Simulation summary

1. W<sub>2</sub>MoSi<sub>6</sub> (C2/m), (010)-plane biaxial strain: +1%: DFT (PBEsol) lowest optical phonon at the zone centre (negative if imaginary) 127.0 cm⁻¹
2. Zn2SSe (P-4m2): DFT (PBE) formation energy -0.73 eV/atom
3. VTaNbC<sub>3</sub> (P3m1): r2SCAN meta-GGA density of states within about 0.2 eV of the Fermi level 0.396 states/eV per atom
4. Co2Pd2GeSi3 (Pm): DFT (PBE) (remark: doubtful: it includes the strain energy of another functional's geometry) formation energy -0.47 eV/atom